| formula | system | method | remark | initial-state gallium 1s core-electron binding energy minus its mean value in the film without defects [eV] | Ga 1s binding energy shift in the initial-state approximation, relative to the same atom without the defect [eV] |
|---|---|---|---|---|---|
| amorphous InGaZnO4 (cooled at 3 K/ps) | Ga atom (bonded to 4 O; 2.75 Å from the defect) at interstitial H (charge -1; as H on metal; nearest metals Zn at 1.8 Å, In at 2.0 Å, In at 2.4 Å, Ga at 2.7 Å and Ga at 2.7 Å) | DFT (r2SCAN) | not checked against measurements; a learned potential made the glass; usually not the lowest form at this charge; without the cell's charged background, about 0.2 eV higher per unit of positive charge; with the core hole its sign may differ | -0.01 | -0.18 |